| crystal | space group | functional | result |
|---|---|---|---|
| Ba2SnSe3F2 | Pnma | r2SCAN + spin-orbit coupling | VB spin splitting 0.00 meV; valence-band spin-splitting strength α_v 0.00 eV Å; SOC-induced conduction-band spin splitting 0.00 meV; coefficient α of the linear-in-k spin splitting in the conduction band 0.00 eV Å |
| ZrLiCsS3 | Cmcm, No. 63 | r2SCAN + spin-orbit coupling | VB spin splitting 0.00 meV; valence-band spin-splitting strength α_v 0.00 eV Å; SOC-induced conduction-band spin splitting 0.00 meV; coefficient α of the linear-in-k spin splitting in the conduction band 0.00 eV Å |
| NaLi2InCl6 | R3 | r2SCAN + spin-orbit coupling | VB spin splitting 22 meV; SOC-induced conduction-band spin splitting 0.00 meV |
| C16H16ClNO2S | P-1, No. 2 | r2SCAN + spin-orbit coupling | VB spin splitting 0.00 meV; valence-band spin-splitting strength α_v 0.00 eV Å; SOC-induced conduction-band spin splitting 0.00 meV; coefficient α of the linear-in-k spin splitting in the conduction band 0.00 eV Å |